Q: What does DSH give for Au at the Ge position (Au_Ge) in GeS2 (I-42d, #122) (site fraction 1/10) (remark: doubtful: the run may have ended in a false, metastable or unconverged electronic or spin state)?
A: The computed widest gap near the Fermi level is 1.465 eV, the computed gap between filled and empty levels is 0.000 eV and the largest spin moment on one atom is 0.133 μB.
As measured, undoped GeS2 (amorphous) has an optical gap of 3.07 eV (298 K, Tauc gap).

Q: What does r2SCAN meta-GGA give for Si substituting for Bi in rock-salt LuBi (Fm-3m) (25% Si)?
A: The density of states within about 0.4 eV of the Fermi level is 0.309 states/eV per atom.